{"compound": "initially bare TiN(100), then modified (added H: 5.6 per nm²)", "system": "recoil ejection of TiH from the surface, kick along the outward normal to the group TiH as a whole with ligands that it shared with its neighbours, which has 4 Ti-N and 3 H-Ti bonds to the surface and whose Ti lies 2.37 Å below the highest atom, 0.71 nm² cell at 0 K", "method": "r2SCAN", "mean length of its Ti-N bonds to the surface before the kick [Å]": 2.06, "mean length of its H-Ti bonds to the surface before the kick [Å]": 2.13, "Ti–H distance inside the group before the recoil kick [Å]": 2.04, "group Bader charge q_Bader before recoil [e]": 1.00, "QTAIM charge of the kicked Ti atom prior to the kick [e]": 1.68, "avg. Bader charge (bonded N neighbors, pre-kick) [e]": -1.73}